D022 VPd3, (101)-oriented surface, top layer a half-occupied layer of Pd, then Pd and V / r2SCAN / vertical relaxation of surface palladium (negative towards the centre of the slab) -0.07 Å
Ba2CaO2F2 (I4/mmm), (101) surface, ending in half a plane of CaO over F / r2SCAN / vertical relaxation of surface calcium (negative towards the centre of the slab) -0.18 Å / vertical relaxation of surface oxygen (negative towards the centre of the slab) -0.18 Å
KAsF6 (R-3), (14-50) surface, ending in F over F, F and KAs / r2SCAN / vertical relaxation of surface fluorine (negative towards the centre of the slab) 0.01 Å
bcc Nb, (211)-oriented surface, top layer Nb, then Nb / r2SCAN / vertical relaxation of surface niobium (negative towards the centre of the slab) -0.21 Å